| formula | system | theory | strain energy E$_{s}$ [meV per atom] | tension-positive uniaxial stress [GPa] |
|---|---|---|---|---|
| rock-salt PbTe | ε_[001] = +1%, uniaxial | GFN1-xTB (tight binding) | 2.936 | 3.037 |